DFT results

Formula & Space group & System & Theory & Remark & Result \\
\hline
GeSi2 & I41/amd, tetragonal & neutral Si-on-Ge antisite defect, 30-atom cell & r²SCAN+rVV10 & - & calculated largest spacing between adjacent energy levels near the Fermi level 0.654 eV; calculated electronic gap between occupied and empty levels 0.654 eV \\
RuPt14Pd & P4/mmm, tetragonal & neutral missing Pt atom (site 1 of 5), 32-atom cell, from the pure elements & r²SCAN+SOC & doubtful: it includes the strain energy of another functional's geometry & E_form 0.52 eV \\
Y2CuGa(110) & P4/mmm, tetragonal & 9.7 Å film & mBEEF & - & E_vac − EF 3.53 eV \\
ScNi2Al2 & P4/nmm & - & SevenNet-0 (machine-learned potential) & - & enthalpy of formation -0.58 eV atom⁻¹ \\